hexagonal ZrN in P6₃/mmc by PBE (remark: doubtful) => mean Fermi velocity 4.580 10⁵ m/s
NbP in P63/mmc by revPBE (remark: doubtful) => mean Fermi velocity 2.997 10⁵ m/s